Calculated properties

| Compound | Symmetry | Case | Method | Result |
|---|---|---|---|---|
| (0001) CaO6SnTe surface | P-31c, no. 163 | terminated by half a plane of Ca, with 3 O beneath | r2SCAN | outward relaxation of surface Ca atoms relative to the slab center -0.53 Å |
| (001) BaO8P2Pt surface | C2/m, no. 12 | terminated by half a plane of Ba, with O beneath | r2SCAN | outward relaxation of surface Ba atoms relative to the slab center -0.35 Å |